DFT results

With DFT-PBEsol, we obtain for FeCo₂Mg₄ in I4/mmm a formation energy of 0.4 eV per atom.
With DFT-HSE06, we obtain for TaNb₂VC₄ in P3m1 a formation energy of -0.2 eV per atom.
Calculations on ordered ZnSnSe₁.₅Te₀.₅ in Cm with DFT-PBEsol yield a formation energy of -0.4 eV per atom.
With r2SCAN+SOC, we obtain for ordered AgCd₀.₅Zn₁.₅Al₀.₅Ga₀.₅S₄ in P1 (remark: doubtful: it includes the strain energy of another functional's geometry) a formation energy of -0.9 eV per atom.
With MS0, we obtain for Ca₂PF in Pmmn a formation energy of -2.3 eV per atom.
With DFT-PBEsol, we obtain for HfV₂Rh₉ in P3̄m1 a formation energy of -0.5 eV per atom.
Calculations on YAgS₂ in P2₁2₁2₁ with DFT-HSE06 yield a formation energy of -1.5 eV per atom.
With DFT-r2SCAN, we obtain for Hf2ZnC in P63/mmc a formation energy of -0.6 eV per atom.
Calculations on IrRh₂ in I4/mmm with DFT-HSE06 yield a formation energy of 0.0 eV per atom.
Calculations on YAuO2 in R-3m with RPA@r2SCAN yield a formation energy of -2.4 eV per atom.
With DFT-PBEsol, we obtain for SrMo₂Si₂C in P4/mmm a formation energy of -0.3 eV per atom.
Calculations on Sc₂Zr₂Ag in I4/mmm with DFT-PBEsol yield a formation energy of -0.1 eV per atom.